CdHgCl2Br2 (space group Pm) | PBE+D3(BJ) | energy measured from that of the P21/m ordering with an unlike-pair fraction of 0% 0.079 meV atom⁻¹
WMoO6 (space group Pm) | rev-vdW-DF2 | energy measured from that of the P21/m ordering with an unlike-pair fraction of 0% -1.558 meV atom⁻¹